| Compound | Symmetry | Theory | Remark | Result |
|---|---|---|---|---|
| Ba3HgTe2F4 | I-4m2 | rev-vdW-DF2 | - | magnetic moment 0.00 μB/atom |
| CsPt3PbBi2 | R-3m | r²SCAN | the magnetic order is undecided | magnetic moment 0.09 μB/atom |
| Tl3FeI2F4 | P4/mmm | r²SCAN | - | largest atomic moment 3.93 μB; magnetisation 0.00 T; lead of parallel spins over the best other order -131 meV per magnetic atom |
| ScMoTcOs | F-43m | r²SCAN | - | density 11.48 g/cm³; cohesive energy 6.28 eV/atom; states at Fermi level 0.232 per eV per atom |
| Y5GaAl2Si7 | P-6m2 | isotropic Eliashberg theory in r²SCAN | - | superconducting temperature by isotropic Eliashberg theory 5.4 K |
| Rb2AgRhI6 | P-3m1 | GGA-PBEsol | - | electronic permittivity 5.09; lowest optical vibration at Γ -4 cm⁻¹; highest vibration at Γ, with the longitudinal shift 210 cm⁻¹ |
| Ra4Hg | I4/m | isotropic Eliashberg theory in PBEsol | - | superconducting temperature by isotropic Eliashberg theory 0.6 K |
| YbAgAs | P-62m | r²SCAN | - | formation energy -0.91 eV/atom |
| Al9Si | P4/m | r²SCAN | - | magnetic moment 0.00 μB/atom |
| NaLiWO4 | Imma | r²SCAN | - | static dielectric constant 15.7 |
| CaMg3Ni2 | P6/mmm | GGA-PBEsol | - | theoretical band gap 0.00 eV |
| CsSbF6 | R-3 | r²SCAN+rVV10 | - | theoretical band gap 6.35 eV |